DFT results

Formula, Space group, Functional, Average volume per atom [Å³/atom]
CdPb3, No. 221, PBEsol, 28.2